Computed values

r²SCAN run on tetragonal Hf-Ru-Ni compound Hf3Ru2Ni (P4/mmm), (110) face, 11.3 Å thick finished: mean distance to the nearest neighbour = 2.683 Å, distance between the film's outermost nuclei = 9.232 Å, shortest distance between two atoms = 2.561 Å
r²SCAN run on trigonal Ti-Cu-Al compound Ti3Cu4Al2 (P-3m1), (11-20) face, 8.5 Å thick finished: work function = 4.3 eV